Q: What does r2SCAN meta-GGA give for Pa2N3H [C2/m]?
A: The formation energy is -1.74 eV/atom.

Task: estimate the r²SCAN+rVV10 result for ScBa2GeS5 [Cmc21].
Answer: S 3p electron count per atom (filled states) 5.0 and occupied S 3p band centre relative to EF -3.67 eV